Simulation summary

Compound; Space group; Case; Theory; Remark; Result
reaction Mo(Cp)* → Mo(cyclo[CCHCHCHCH])* + H* on Si-terminated Mo5Si3(110); -; -; rev-vdW-DF2; this method missed its lab check; activation barrier from the adsorbed reactant 1.45 eV
initially clean Cu(111) surface with Cl at a coverage of 9.1 × 10¹⁴ cm⁻²; -; recoil ejection of Cu from the surface, kick along the outward normal to the Cu atom, which has 9 Cu-Cu and 3 Cu-Cl bonds to the surface and lies 1.60 Å below the highest atom, 0.66 nm² cell at 0 K, one trajectory after a recoil of 7.485 eV; r2SCAN molecular dynamics; -; "greatest force pulling the Cu back 1.98 eV/Å; rise of the Cu at the greatest force 3.63 Å; angle of its flight from the normal (as the Cu comes clear) 0 degrees; kinetic energy of its lateral motion (as the Cu comes clear) 0.00 eV; kinetic energy of the slab (as the Cu comes clear) 0.70 eV; largest displacement in the slab (as the Cu comes clear) 0.60 Å"
alpha-quartz silicon(IV) oxide; #154; C_O-S_O, in its lowest form at each charge; DD-r2SCAN; not checked against measurements; "transition level above valence band (+1/0) 5.42 eV; pressure coefficient of the transition level's height above the valence band (+1/0) 52 meV/GPa; pressure coefficient of the transition level's depth below the conduction band (+1/0) 77 meV/GPa"
InP (space group F-43m) doped with Ca to 1.2×10²¹ cm⁻³ (6.25% substitution of In); -; periodic array of neutral dopants, at the undoped r2SCAN+rVV10 lattice, no spin-orbit coupling; r²SCAN; not checked against measurements; "Fermi level below the valence band edge (undoped host with as many holes in rigid bands) 0.273 eV; density of states at the Fermi level (undoped host with as many holes in rigid bands) 7.1e+21 per eV per cm³"
monoclinic ZrO2; P21/c; Pt on Zr's site, charge -3, spin 1/2, about C1 symmetry, nucleus: Pt with 4 O at 2.02 to 2.33 Å and 1 Zr at 2.79 Å, part of the defect and with the most spin; HSE; "transition-metal guests' couplings missed their lab check; this charge is never the stable one; much of the isotropic part may be the PAW potential's error; the orbital term is left out, and may be large"; isotropic ¹⁹⁵Pt hyperfine coupling a 1103 MHz
H-covered 2×2 AlN(0001) with adsorbed N adatoms; -; "reaction Ga(C2H5)3(g) + H* → Ga(C2H5)2* + C2H6(g) (exchange with a surface group; the molecule's C atom bonds to the surface group's H atom, and the rest of the molecule stays on the surface) at a surface N adatom, 1.00 nm² cell"; r2SCAN+rVV10; the saddle covers only a later part of the step; "zero-point correction to the activation barrier (from the start of the path) -0.11 eV; zero-point correction to the transition-state energy (relative to the separated reactants) -0.08 eV"
8.2 O atoms nm⁻² on initially bare CoSi2(111) ending in a Si-Co-Si trilayer; -; removal of one surface atom as SiO(g), 1.10 nm² cell; rev-vdW-DF2//r2SCAN+rVV10; "not checked against measurements; a rebuilt layer, which a real surface needn't reach; an upper bound"; removal energy (at the easiest site found, with any ligands taken from the surface) 3.13 eV
cubic Zn4SeS3; #215; point defect F_Se, an ordered alloy, with the pure elements as reservoirs; rev-vdW-DF2 with HSE06 band edges; not checked against measurements; "formation energy with Fermi level in mid gap -1.25 eV; most stable charge with Fermi level in mid gap 1 e"